When a single copper atom on the (110) face of niobium is calculated with r2SCAN+rVV10 (remark: this method missed its lab check on metal adatoms), the adsorption energy from the free atom (negative if bound) is -3.748 eV.
When a Ga atom (bonded to 4 O; 3.96 Å from the defect) at an O vacancy (charge 0; the missing O was bonded to 2 Ga and 2 Zn; nearest metals Zn at 1.6 Å, Ga at 1.6 Å, Zn at 2.2 Å, Ga at 2.3 Å and Ga at 3.2 Å) in non-crystalline Ga-Zn oxide of metal composition Ga:Zn = 5:1 is calculated with HSE06 on r2SCAN geometries (remark: such values missed their lab check; a learned potential made the glass), the quadrupole coupling C_Q of ⁷¹Ga is 10.2 MHz.
When an O atom (bonded to 1 Ga and 2 Zn; 2.84 Å from the defect) at an O vacancy (charge 0; the missing O was bonded to 3 Ga; nearest metals Ga at 1.5 Å, Ga at 1.7 Å, Ga at 2.6 Å, Ga at 3.4 Å and Zn at 3.4 Å) in amorphous In-Ga-Zn oxide (In:Ga:Zn = 1:2:1) is calculated with LAK on r2SCAN geometries (remark: such values missed their lab check; a learned potential made the glass; the sign means little, as η is near 1), the quadrupole coupling C_Q of ¹⁷O is 4.17 MHz.
When the transition state of the gas-phase oxidative addition Ir(MeCp) + CH4 → IrH(MeCp)(CH3) (S = 1 pathway, step 2 of 2) is calculated with ωB97X-D3(BJ), the magnitude of the imaginary frequency is 774 cm-1, the total Hirshfeld charge on the first reactant's atoms is -0.02 e and the net spin population on the first reactant's atoms is 1.82.
When the point defect Sc_Si in Si (net magnetization 0 μB (q = +1), 1 μB (q = 0), metastable geometry for q = +1) is calculated with HSE06 (remark: a lower electronic state was found; one charge would lose its carrier to a band; such values missed their lab check), the relaxation energy (charge +1, from the geometry of charge 0) is 0.19 eV and the relaxation energy (charge 0, from the geometry of charge +1) is 0.23 eV.
We ran r2SCAN with semicore states on an O atom (bonded to 3 In and 1 Ga at 1.95 to 2.27 Å) in amorphous oxide with a metal composition of In:Ga:Zn = 3:1:2 (no defects, quench #7) (remark: such values missed their lab check; a learned potential made the glass) and found that its quadrupole coupling C_Q of ¹⁷O is 3.28 MHz.
We ran harmonic transition-state theory on r2SCAN+rVV10//rev-vdW-DF2 on the decomposition of adsorbed TaF4 to adsorbed TaF3 and adsorbed F on the nitrogen-terminated (10-11) face of ε-TaN (remark: the same calculation in rev-vdW-DF2 missed its lab check on barriers) and found that its log10 of the forward rate constant in s⁻¹ (200 °C) is 8.0, its log10 of the forward rate constant in s⁻¹ (300 °C) is 8.9, its log10 of the forward rate constant in s⁻¹ (400 °C) is 9.6 and its log10 of the backward rate constant in s⁻¹ (300 °C, per site at unit coverages) is 3.3.
When a (100) superlattice of rutile TiO2 and HfO2 (2 and 2 cation planes in turn, stress-free, space group Pc, the ideal rutile cell's axes, single domain at 0 K and fixed strain) is calculated with PBEsol (remark: the same calculation in r2SCAN+rVV10 missed its lab check; the cell is polar, so this may be a frozen ferroelectric's response; undoped rutile TiO2 comes out much too soft), the mean static permittivity is 37.9, the static permittivity normal to the layers is 37.9, the static permittivity along a is 37.9, the static permittivity along b is 42.3 and the static permittivity along c is 33.4.
We ran ωB97M-V//ωB97X-D3(BJ) on the gas-phase dissociation Ir(thd)(CO)2 → Ir(thd)(CO) + CO (thd: 2,2,6,6-tetramethyl-3,5-heptanedionato) (remark: not checked against measurements; far from the other functionals) and found that its bond dissociation energy at 0 K is 2.82 eV.
When the reaction TiCl4* + SiCl3* → TiCl3* + SiCl4* on Si-terminated C49-TiSi2(021) (axes a < c < b) is calculated with rev-vdW-DF2 (remark: this method puts whole depositions too far uphill; the surface itself rearranges), the reaction energy (each species adsorbed separately) is -0.18 eV.
We ran r2SCAN+rVV10 on a Mo atom (in Cl3MoO; bonded to O and 3 Cl, and to 2 O of the surface) of reacted MoOCl4 (split into Cl3MoO (on Mo and O) and Cl (on Mo)) on half-monolayer (2×1) phase of O in triply coordinated sites on Mo(110) (surface coverage 0.89 nm⁻²) (remark: other products may be lower) and found that its bond length Mo-O is 1.65 Å, its shortest bond length Mo-Cl is 2.30 Å, its longest bond length Mo-Cl is 2.46 Å, its shortest bond length Mo-O (to the surface) is 2.08 Å, its longest bond length Mo-O (to the surface) is 2.35 Å and its height above the adsorbate-free surface's top heavy atom is 1.8 Å.
We ran HSE06 on monoclinic (P21/c) Hf0.5Zr0.5O2 with Ni on 6.25% of the cation sites and compensating vacancies on 3.12% of the O sites (stress-free, one quasi-random Hf15Zr15Ni2O62 cell) (remark: not checked against measurements) and found that its shortest edge of the pseudocubic cell is 5.143 Å, its middle edge of the pseudocubic cell is 5.168 Å and its longest edge of the pseudocubic cell is 5.308 Å.